Calculated properties

r²SCAN on r²SCAN+rVV10 geometries predicts that the reaction Si-N + HF → Si-F + H-N of one molecule with one Si-N bond in amorphous SiCN:H dielectric whose H atomic fraction is 39% (represented by Si36N22C28H54) (one representative 1.77 Å bond, attacked Si coordinated by 1 N and 3 C, leaving N by 3 Si at 113° and 119° to that bond) (remark: barely checked against measurements; the glass is a bond-switching model; probably about 0.2 eV too low, to judge by coupled cluster on molecules; the highest of 2 saddles) has a transition-state energy relative to the gas-phase molecule and pristine glass of 1.00 eV and an E_act with respect to the molecule's most favorable state next to the bond of 1.47 eV.